DFT results

Q: What does optB88-vdW give for YAgTe2 [P2_12_12_1, orthorhombic] (remark: doubtful: it includes the strain energy of another functional's geometry)?
A: The formation energy per atom is -0.94 eV per atom.